Calculations on one impact of a neutral 15 eV Ar atom on Cl-passivated 2×1 Si(100) surface with each dimer atom capped by a single Cl (incident along the normal, aimed at a point 0.1 Å from the highest atom, which is Cl, on a line that passes 0.10 Å from Cl 1.9 Å above the top and 0.67 Å from Si at the top, slab at 0 K, depths below the host's highest atom, negative above it) with r²SCAN molecular dynamics (remark: one trajectory, not a mean) yield a distance from the projectile to its nearest atom (at 1.3 fs) of 3.70 Å, a distance from the projectile to its nearest atom (at 8.9 fs) of 3.05 Å, a distance from the projectile to its nearest atom (at 16.6 fs) of 2.41 Å, a distance from the projectile to its nearest atom (at 25.1 fs) of 1.86 Å, a distance from the projectile to its nearest atom (at 29.6 fs) of 1.77 Å and a distance from the projectile to its nearest atom (at 62.1 fs) of 3.41 Å. With r²SCAN molecular dynamics, we obtain for one impact of a neutral 8 eV He atom on bare W(100) (incident along the normal, on a line that passes 1.21 Å from W at the top and 1.58 Å from W at the top, slab at 0 K, depths below the host's highest atom, negative above it) (remark: one trajectory, not a mean) a distance from the projectile to its nearest atom (at 24.3 fs) of 1.60 Å, a distance from the projectile to its nearest atom (at 28.8 fs) of 1.94 Å, a distance from the projectile to its nearest atom (at 32.7 fs) of 2.37 Å, a distance from the projectile to its nearest atom (at 36.3 fs) of 2.88 Å, a distance from the projectile to its nearest atom (at 43.4 fs) of 3.55 Å and a distance from the projectile to its nearest atom (at 47 fs) of 3.97 Å. With r²SCAN molecular dynamics, we obtain for one impact of a neutral 14 eV Ar atom on graphite(0001) (incident at 60° from the normal, on a line that passes 1.62 Å from C at the top and 0.99 Å from C at the top, slab at 0 K, depths below the host's highest atom, negative above it) (remark: one trajectory, not a mean) a distance from the projectile to its nearest atom (at 51.2 fs) of 2.23 Å, a distance from the projectile to its nearest atom (at 70.5 fs) of 2.65 Å, a distance from the projectile to its nearest atom (at 89.8 fs) of 2.99 Å, a distance from the projectile to its nearest atom (at 109 fs) of 3.41 Å and a distance from the projectile to its nearest atom (at 128.2 fs) of 3.68 Å. Calculations on one impact of a neutral 14.3 eV Xe atom on pristine platinum (111) surface (incidence angle 45° from the surface normal, impact parameters 1.31 and 1.61 Å to two top-layer Pt atoms, slab at 0 K, depth measured from the topmost host atom, positive inward) with r²SCAN molecular dynamics (remark: one trajectory, not a mean) yield a distance from the projectile to its nearest atom (at 90.4 fs) of 2.09 Å, a distance from the projectile to its nearest atom (at 94.1 fs) of 2.08 Å, a distance from the projectile to its nearest atom (at 131.2 fs) of 2.54 Å, a distance from the projectile to its nearest atom (at 188.6 fs) of 3.12 Å, a distance from the projectile to its nearest atom (at 245.5 fs) of 4.23 Å and a distance from the projectile to its nearest atom (at 283.6 fs) of 4.76 Å. Calculations on one impact of a neutral 25 eV Ar atom on bare monoclinic HfO2(-111) (incident along the normal, on a line that passes 0.83 Å from O 1.0 Å below the top and 1.46 Å from Hf 1.5 Å below the top, slab at 0 K, depths below the host's highest atom, negative above it) with r²SCAN molecular dynamics (remark: one trajectory, not a mean) yield a distance from the projectile to its nearest atom (at 37.7 fs) of 1.81 Å, a distance from the projectile to its nearest atom (at 53.6 fs) of 1.97 Å, a distance from the projectile to its nearest atom (at 78.8 fs) of 2.65 Å, a distance from the projectile to its nearest atom (at 102.8 fs) of 3.15 Å, a distance from the projectile to its nearest atom (at 144.8 fs) of 3.34 Å and a distance from the projectile to its nearest atom (at 165.8 fs) of 3.69 Å.